A neutral N interstitial in La2PtGa in P21/m (32-atom cell) was studied in r2SCAN, where its density of states within about 0.4 eV of the Fermi level equals 0.818 states/eV per atom.

Within r2SCAN, the (010) surface of BaCaC2O6 in P21/m (7.8 Å film) is found to have a surface energy of 0.84 J/m2.

the Li-Zr-Rh-Pb compound LiZrRhPb in F-43m was studied in PET-OMat-S (machine-learned potential), where its volume equals 17.7 Å³/atom.

Within HSE06, the Cr-Al compound CrAl8 in I4/mmm is found to have a density of states within about 0.4 eV of the Fermi level of 0.360 states/eV per atom, a spin polarisation near the Fermi level of 10.41 % and a largest spin moment on one atom of 3.643 μB.

A Fe dopant on a W site (Fe_W) (next to 6 S) in WSSe in P-6m2 (1 of 8 replaced) was studied in LDA (remark: doubtful: it includes the strain energy of another functional's geometry), where its substitution energy equals 2.74 eV.

A slab model of the (100) surface of Ru-Ir-Co compound RuIr2Co (~8 Å thick ({110} of the parent tetragonal lattice), outermost Ru replaced by Pt) was studied in r2SCAN, where its density of states within about 0.2 eV of the Fermi level equals 0.971 states/eV per atom, its spin polarisation near the Fermi level equals -13.56 % and its largest spin moment on one atom equals 2.057 μB.

Within PBEsol, a neutral Zn-on-Ge antisite defect (Zn_Ge) in barium gold zinc germanide (BaAuZn2Ge) in I4mm (vs. pure elements, 25 atoms/cell) is found to have a formation energy of 0.74 eV.

A neutral K-on-Cs antisite defect (K_Cs) in cesium potassium cadmium fluoride (Cs2KCdF6) in C2/m (30-atom supercell) was studied in LDA, where its density of states within about 0.4 eV of the Fermi level equals 0.630 states/eV per atom.

A neutral O vacancy (V_O) (site 2 of 3) in CuB2SnO6 in P-1 (vs. pure elements, 30 atoms/cell) was studied in r2SCAN, where its formation energy equals 5.71 eV.

Within PET-OMat-S (machine-learned potential), a Pb dopant on a Ta site (Pb_Ta) in Ta-W compound TaW in P4/nmm (1 of 16 replaced) is found to have a substitution energy of 2.48 eV.

scandium indium aluminum nitride (ScIn2AlN4) in Amm2 was studied in HSE06, where its calculated widest gap near the Fermi level equals 2.378 eV and its calculated gap between filled and empty levels equals 2.378 eV.

Within HSE06, the (110) surface plane of Mo-Ni-Au compound MoNiAu2 in P4mm (t_film = 3.9 Å) is found to have a work function of 4.75 eV.

Within r2SCAN+D3(BJ)-ATM+SOC, the (100) surface plane of La-Rh-Sn compound LaRhSn3 in I4mm (t_film = 9.5 Å) is found to have a calculated band gap of 0.00 eV.

The (010) surface plane of HgAg2SiS3Te in Cm (t_film = 4.0 Å) was studied in HSEsol, where its calculated smallest direct gap equals 2.555 eV.

Zn3HgSTe3 in Amm2 was studied in HSE06, where its formation energy equals -0.55 eV/atom.

A F dopant on a Cl site (F_Cl) (14-fold site) in YH6Cu3O6Cl3 in P-3m1 (1 of 6 replaced) was studied in r2SCAN (remark: not the ground state), where its net spin moment of the cell equals 6 μB and its largest spin moment on one atom equals 0.713 μB.

Within r2SCAN, the (100) surface of HfPtZn in Cmcm (6.5 Å film) (remark: doubtful) is found to have a density of states within about 0.2 eV of the Fermi level of 0.640 states/eV per atom.

Within LDA, the (100) surface plane of zirconium titanium nitride (Zr2TiN) in Immm (t_film = 9.9 Å) is found to have a density of states within about 0.2 eV of the Fermi level of 0.951 states/eV per atom.

Within HSE06, the (10-10) surface plane of CsIBr2 in R-3m (t_film = 7.4 Å) is found to have a calculated band gap of 2.96 eV.

barium indium tin arsenide (Ba2InSnAs) in P21/m was studied in MACE-MPA-0 (machine-learned potential), where its formation energy equals -0.72 eV/atom.

A slab model of the (10-10) surface of Ba-Sr compound BaSr (thickness ≈ 11 Å, Ca substituted for the outermost Ba) was studied in PBEsol, where its work function equals 2.62 eV.

Within PBEsol, the (11-20) surface of CoRhF6 in R-3 (7.4 Å film) is found to have a surface energy of 0.83 J/m2.

A Ge dopant on an As site (Ge_As) (next to 1 Ga and 3 In) in GaIn5N4As2 in P1 (1 of 4 replaced) was studied in PBEsol, where its substitution energy equals 0.76 eV.

Within r2SCAN, the W-Ru-Al compound WRu6Al5 in Cmmm is found to have a density of states within about 0.4 eV of the Fermi level of 0.508 states/eV per atom.

Within r2SCAN, Ni substituting for Ru (next to 2 Mo, 5 Ru, 2 Ta and 4 W) in Ta2W2MoRu5 in P2/m (1 in 15) is found to have a density of states within about 0.4 eV of the Fermi level of 0.607 states/eV per atom.

Within HSE06, francium potassium chloride (Fr2KCl3) in P-3m1 is found to have a calculated band gap of 5.62 eV.

Within SCAN, Co4V4SiGe3 in P-43m (remark: doubtful: it includes the strain energy of another functional's geometry) is found to have an energy of mixing from VCoSi and VCoGe in the F-43m structure of -0.168 meV/atom.

Within rSCAN, LiCu3Cl4 in I-42m is found to have a mean electron effective mass of 0.35 m_e.

Within HSE12s, a neutral Ga-on-As antisite defect (Ga_As) in GaIn3P3As in Amm2 (32-atom supercell) (remark: doubtful: the moment doesn't fit the electron count, so bands are partly filled on this k-mesh) is found to have a calculated widest gap near the Fermi level of 0.452 eV, a calculated gap between filled and empty levels of 0.000 eV, a net spin moment of the cell of 1 μB and a largest spin moment on one atom of 0.145 μB.

Within PET-OMat-S (machine-learned potential), a neutral B vacancy (V_B) in scandium iridium nickel boride (ScIr2NiB) in P4/mmm (vs. pure elements, 30 atoms/cell) is found to have a formation energy of 0.27 eV.

magnesium mercury telluride (MgHg3Te4) in R3m was studied in PET-OMAD-S (machine-learned potential), where its formation energy equals -0.30 eV/atom.

Within r2SCAN, the (100) surface plane of mercury zinc telluride (Hg2ZnTe3) in I-4m2 (t_film = 4.5 Å) is found to have a calculated smallest direct gap of 1.665 eV.